Calculations on Ca5(PO4)3F (space group P63/m) with r2SCAN+D4 yield a C33 of 200 GPa, a C44 of 34.9 GPa and a C66 of 52.6 GPa. In experiments on it, the C33 is 178 GPa (apatite), the C44 is 44.3 GPa (fluorapatite, 298 K) and the C66 is 49.5 GPa (fluorapatite, single crystal, 298 K, natural crystal, ultrasonic pulse superposition).

Calculations on β-AgI (space group P63mc, No. 186) with PBE+D3 yield a C33 of 43.2 GPa, a C44 of 3.7 GPa and a C66 of 3.8 GPa. Experimentally, it has a C33 of 35.4 GPa (β, single crystal, 298 K, constant electric field), a C44 of 3.73 GPa (β, single crystal, 298 K, constant electric field) and a C66 of 3.99 GPa (wurtzite, 298 K).